Calculated properties

rVV10 gives a freestanding sheet of tin zirconium bromide (SnZrBr6) (C2/m) (1L) a hole effective mass mh* harmonically averaged over directions of 0.312 m₀. r²SCAN+rVV10 predicts that NiC2N2SeS (Cm) has a mean nearest-neighbor distance dNN(S) of 1.640 Å and a mean nearest-neighbor distance dNN(Se) of 1.793 Å. r2SCAN predicts that the point defect Cd_In (12-fold site) in HfCoIn5 intermetallic (P4/mmm) (1 out of 20) has a length of lattice vector a of 4.465 Å, a cell length c of 7.221 Å, a mean dopant-site bond length (CN = 12) of 3.113 Å and a ΔV/V (per-atom volumes) of -0.596 %. HSEsol predicts that Cd4MgS2Te3 (R3m) has a calculated widest band gap in the vicinity of the Fermi level of 0.841 eV and a calculated ε(lowest unoccupied) − ε(highest occupied) of 0.841 eV. PBEsol gives the (110) surface of Ba2MgBi2 intermetallic (Cmc21) (film thickness 9.6 Å) a calculated band gap of 0.6 eV. PBEsol+DMFT predicts that a neutral Ag vacancy (next to 9 Ag and 5 Ti) in Ti3Ag4 (I4/mmm) (35-atom cell) has a largest long-lived d-shell local moment in the paramagnetic state of 0.680 Bohr magnetons and an instantaneous d-shell moment (maximum over sites) of 1.797 Bohr magnetons. r2SCAN gives zirconium silicide (Zr3Si2) (P4/mbm) a formation energy per atom of -0.9 eV per atom. In the lab, it shows a formation enthalpy of -385 kJ/mol (298 K). PBEsol predicts that the point defect V_Pd^× (site 2 of 3) in manganese palladium antimonide (Mn2Pd5Sb) (Pbam) (simulation box of 32 atoms) has an average outward displacement of the defect's nearest neighbors of -0.047 Å and a largest displacement of a host atom of 0.178 Å. PBEsol predicts that the (110) surface of Sc2IrCo intermetallic (Fm-3m) (film thickness 8.9 Å) (remark: doubtful: the cells may be in different spin or electronic states, so their differences needn't come from the stated change) has an average DOS within approximately ±0.2 eV of the Fermi level of 0.739 states/eV per atom. PBEsol predicts that the (11-20) surface of ZnCd4S4Te (R3m) (film thickness 6.2 Å) has an E_vac − E_VBM of 5.7 eV. r²SCAN+SOC gives the (11-20) surface of SrMgAu2Ge2 (P-3m1) (8.9 Å film) a work function Φ of 3.9 eV. PBEsol predicts that the point defect P_O (site 2 of 2) in YK3B2O6 (Pnnm) (1 out of 24) has a net spin magnetic moment per cell of 1 Bohr magnetons and a largest on-site spin moment of 0.277 Bohr magnetons. HSE06 gives Fe3Ga2 (R-3m) (remark: doubtful: the cells may be in different spin or electronic states, so their differences needn't come from the stated change) an average DOS within approximately ±0.2 eV of the Fermi level of 0.267 states/eV per atom, a spin polarisation near the Fermi level of -30.44 % and a largest on-site spin moment of 2.900 Bohr magnetons. optB88-vdW predicts that the (010) surface of Mg8Au3Sn2 intermetallic (Cmmm) (film thickness 20.5 Å) has a work function Φ of 4.4 eV. SevenNet-0 (machine-learned potential) predicts that Y2CS (P63/mmc) has an isotropic shear modulus μ (Hill approximation) of 56.69 GPa, a Young's modulus (Voigt–Reuss–Hill average) of 143.9 GPa, an elastic stiffness c11 of 173.4 GPa, an elastic stiffness c12 of 69.46 GPa, an elastic stiffness c13 of 63.47 GPa and an elastic stiffness c33 of 196.8 GPa. PBEsol gives the point defect Nb_Si in HgCu2SiS4 (Pmn21) (1 out of 4) a substitution energy of 0.3 eV. PBEsol predicts that the point defect Se_Pd^× (12-fold site) in palladium tin selenide (Pd5SnSe) (P4/mmm) (pure-element reservoirs, 28-atom supercell) has an energy of formation of 1.3 eV. PBEsol gives the (100) surface of calcium cobalt silicide (CaCo2Si2) (I4/mmm) (film thickness 11.5 Å) an average DOS within approximately ±0.2 eV of the Fermi level of 0.590 states/eV per atom. PBEsol predicts that a neutral Rh vacancy (site 2 of 3) in La2HfRh4Ge3 (P-4m2) (30-atom cell, from the pure elements) has an energy of formation of 2.2 eV. HSE06 gives the point defect F_O (site 4 of 6) in zirconium tungsten oxide (ZrW2O8) (Pmn21) (1 out of 32) a substitution energy of -0.2 eV. DSH predicts that the point defect F_O (next to 2 Sc) in lanthanum scandium oxide (La3ScO6) (Amm2) (1 out of 18) (remark: doubtful: the k-mesh, or the interpolation on it, may be too coarse) has a calculated widest band gap in the vicinity of the Fermi level of 5.026 eV and a calculated ε(lowest unoccupied) − ε(highest occupied) of 0.888 eV. HISS predicts that the point defect V_Pd^× in Sc2PdAu intermetallic (P4/mmm) (simulation box of 32 atoms) has an average DOS within approximately ±0.4 eV of the Fermi level of 0.497 states/eV per atom. SOGGA predicts that the point defect O_N in titanium nitride (Ti4N) (Cmmm) (1 out of 6) has an average DOS within approximately ±0.4 eV of the Fermi level of 0.872 states/eV per atom. r²SCAN+SOC predicts that the point defect S_P in Ga2PSb (I-42d) (1 out of 10) (remark: doubtful: it includes the strain energy of another functional's geometry) has a substitution energy of 0.7 eV.